Simulation summary

InGaZnO4 (P2/m, monoclinic), pair made of substitutional W on the In site and a Ga-site vacancy, Ga and Zn ordered in rows, charge +2, spin 1, on the In site with 6 O at a mean 2.19 Å, about C1 symmetry, nucleus: Ga with 5 O at 1.82 to 2.16 Å, 2.16 Å from the atom with the most spin by HSE06 (remark: the isotropic part lacks core polarization) -> smallest-magnitude principal value of the ⁶⁹Ga hyperfine tensor -25.2 MHz, intermediate-magnitude principal value of the ⁶⁹Ga hyperfine tensor -25.6 MHz, ⁶⁹Ga principal hyperfine coupling constant (largest in magnitude) -26.4 MHz